First-principles data

- cubic diamond (C), Si-vacancy complex, charge -1, spin 1/2, about C2h symmetry, nucleus: C with 3 C at 1.52 to 1.56 Å and 1 Si at 1.95 Å, 2.68 Å from the atom with the most spin, mean of 2 alike: r2SCAN on HSE06 geometries (remark: in a test radical the isotropic part was over 25% off the all-electron value) isotropic HFCC for ¹³C -7.86 MHz, dipolar part of the ¹³C hyperfine interaction, (A∥ − A_iso)/2 -0.47 MHz
- 4H-SiC (P63mc), S on C's site next to Ti on Si's site, 4H polytype, charge +1, spin 1/2, on the quasi-cubic site of C and the quasi-cubic site of Si, about Cs symmetry, nucleus: C with 3 Si at 1.83 to 1.87 Å and 1 Ti at 1.97 Å, 1.97 Å from the atom with the most spin: DD-PBE0 on HSE06 geometries (remark: not fully relaxed) isotropic HFCC for ¹³C -8.29 MHz, dipolar part of the ¹³C hyperfine interaction, (A∥ − A_iso)/2 0.72 MHz, N↑ − N↓ in the atom's Voronoi cell -0.009 electrons
- alpha-Al2O3 (R-3c), C on O's site next to C on O's site, charge +1, spin 1/2, about C1 symmetry, nucleus: C with 1 C at 1.32 Å and 3 Al at 2.04 to 2.10 Å, part of the defect, 1.32 Å from the atom with the most spin: r2SCAN on HSE06 geometries (remark: in a test radical the isotropic part was over 25% off the all-electron value) isotropic HFCC for ¹³C 6.40 MHz, dipolar part of the ¹³C hyperfine interaction, (A∥ − A_iso)/2 31.1 MHz
- AlN, substitutional Sc on the Al site adjacent to substitutional C on the N site, charge 0, spin 1/2, about C3v symmetry, nucleus: C with 3 Al at 1.94 to 1.95 Å and 1 Sc at 2.12 Å, part of the defect and with the most spin: HSE06 isotropic HFCC for ¹³C 37.5 MHz, dipolar part of the ¹³C hyperfine interaction, (A∥ − A_iso)/2 61.3 MHz, N↑ − N↓ in the atom's Voronoi cell 0.680 electrons, atomic s spin population ρ_s (PAW sphere) 0.017 electrons, spin-up minus spin-down p occupation in the atom's PAW sphere 0.345 electrons